Simulation summary

1. Cs2NaMnH6 in P-3m1, neutral cesium-site vacancy, 30-atom cell: GAM total spin moment per cell 11 Bohr magnetons, largest atomic spin magnetic moment 3.644 Bohr magnetons
2. bismuth tantalate in P-1, hafnium at the bismuth position (site 2 of 2), 1 in 4: r²SCAN total spin moment per cell 1 Bohr magnetons, largest atomic spin magnetic moment 0.165 Bohr magnetons
3. Na2MnSnSe4 in I-4, aluminum at the manganese position, 1 in 4: DD-RSH-CAM total spin moment per cell 4 Bohr magnetons, largest atomic spin magnetic moment 4.629 Bohr magnetons
4. MgZn2S3 in I-4m2, arsenic at the sulfur position (next to 4 Zn), 3.7% As: r²SCAN total spin moment per cell 1 Bohr magnetons, largest atomic spin magnetic moment 0.328 Bohr magnetons
5. ScSH in P-6m2, cadmium at the scandium position, 1 in 8: r²SCAN (remark: doubtful: the moment doesn't fit the electron count, so bands are partly filled on this k-mesh) total spin moment per cell 0.630 Bohr magnetons, largest atomic spin magnetic moment 0.094 Bohr magnetons
6. arsenic selenide in C2/m, ruthenium at the arsenic position (6-fold site), 1 in 12: vdW-DF2 (remark: doubtful: the moment doesn't fit the electron count, so bands are partly filled on this k-mesh) total spin moment per cell 0.749 Bohr magnetons, largest atomic spin magnetic moment 0.374 Bohr magnetons
7. CrPd9Ag2 in P4/mmm, molybdenum at the chromium position, 1 in 4: BEEF-vdW (remark: not the ground state; doubtful) total spin moment per cell 9.067 Bohr magnetons
8. FeGa5 in I4/mcm, zinc at the gallium position (2-fold site), 1 in 20: HSE12s (remark: doubtful) total spin moment per cell 10.88 Bohr magnetons
9. ordered Sc0.5Al0.5N in R3m, neutral scandium-site vacancy (site 1 of 2), 32-atom cell: SCAN+rVV10 total spin moment per cell 3.001 Bohr magnetons, largest atomic spin magnetic moment 0.562 Bohr magnetons
10. Rb2NiAs2 in Cmcm, neutral rubidium-site vacancy (16-fold site), 30-atom cell: r2SCAN+rVV10 total spin moment per cell 1 Bohr magnetons, largest atomic spin magnetic moment 0.305 Bohr magnetons
11. rhombohedral BTO in R3m, sodium at the barium position, 1 in 9: r²SCAN (remark: doubtful) total spin moment per cell 1 Bohr magnetons
12. InGa2N2As in P3m1, neutral arsenic antisite on the indium site (site 1 of 2), 48-atom cell: rMS-RPBEl (remark: doubtful) total spin moment per cell 0.000 Bohr magnetons
13. Co in Fm-3m, Sc substituting for Co, 1 in 27: GAM (remark: doubtful) total spin moment per cell 45.06 Bohr magnetons
14. Ca2HfO4 in Pbam, Bi substituting for Hf, 1 in 4: r²SCAN (remark: doubtful) total spin moment per cell 0.500 Bohr magnetons, largest atomic spin magnetic moment 0.102 Bohr magnetons
15. HfGeO4 in I41/a, Ba substituting for Hf, 1 in 4: mBJ total spin moment per cell 2 Bohr magnetons, largest atomic spin magnetic moment 0.382 Bohr magnetons
16. RbMgSb in P4/nmm, neutral Mg vacancy, 48-atom cell: r2SCAN+D3(BJ)-ATM (remark: doubtful: the moment doesn't fit the electron count, so bands are partly filled on this k-mesh) total spin moment per cell 1.893 Bohr magnetons, largest atomic spin magnetic moment 0.188 Bohr magnetons
17. Fr2ZnSe2 in Ibam, gallium at the zinc position, 1 in 6: r²SCAN total spin moment per cell 0.999 Bohr magnetons, largest atomic spin magnetic moment 0.221 Bohr magnetons
18. Li3VOF5 in P1, neutral lithium-site vacancy (site 1 of 3), 30-atom cell: MS-B86bl total spin moment per cell 1.999 Bohr magnetons, largest atomic spin magnetic moment 0.779 Bohr magnetons
19. MgFeAlO4 in Imma, neutral iron antisite on the magnesium site, 28-atom cell: TASK (remark: doubtful: the moment doesn't fit the electron count, so bands are partly filled on this k-mesh) total spin moment per cell 4.455 Bohr magnetons, largest atomic spin magnetic moment 4.144 Bohr magnetons
20. V2CoAl in I4/mmm, neutral vanadium-site vacancy (next to 5 Al, 4 Co and 5 V), 32-atom cell: GGA-PBEsol (remark: doubtful) total spin moment per cell 2.662 Bohr magnetons
21. K2NaInBr4 in P2/m, magnesium at the sodium position, 1 in 4: r²SCAN total spin moment per cell 1 Bohr magnetons, largest atomic spin magnetic moment 0.079 Bohr magnetons
22. Y2MnSe4 in I41/amd, Ga substituting for Mn, 1 in 4: LDA (remark: doubtful: the moment doesn't fit the electron count, so bands are partly filled on this k-mesh) total spin moment per cell 14.89 Bohr magnetons, largest atomic spin magnetic moment 4.678 Bohr magnetons
23. zircon-type scandium vanadate, carbon at the oxygen position, 1 in 24: MS0 total spin moment per cell 2.001 Bohr magnetons, largest atomic spin magnetic moment 0.667 Bohr magnetons
24. RaIn2P2 in P63/mmc, lead at the indium position, 1 in 12: HSE06 (remark: doubtful) total spin moment per cell 0.500 Bohr magnetons, largest atomic spin magnetic moment 0.059 Bohr magnetons